Task: estimate the DFT (PBEsol) result for monoclinic Hf$_4$N$_5$ (space group C2/m).
Answer: E$_f$ -1.79 eV per atom

Task: estimate the PET-MAD-S 1.6+D3(BJ) (machine-learned potential) result for tetragonal xenon tetrafluoride (space group I4/m).
Answer: E$_f$ -0.68 eV per atom
As measured, XeF4 (solid, P21/c) has a formation enthalpy of -62.5 kcal/mol (single crystal, 298 K).

Task: estimate the BEEF-vdW result for Hf2IrRhCo2Ga2 (space group P-4m2).
Answer: E$_f$ -0.65 eV per atom

Task: estimate the SOGGA result for cubic RbKNaCuF$_6$ (space group F$\bar{4}$3m).
Answer: E$_f$ -2.28 eV per atom